{"compound": "rock salt GaN with Zn on 4.17% of the cation sites and Ta on 2.08% of the cation sites", "system": "stress-free, one quasi-random Ga45Zn2TaN48 cell", "method": "r2SCAN+rVV10", "remark": "not checked against measurements", "unit-cell parameter a [Å]": 4.222}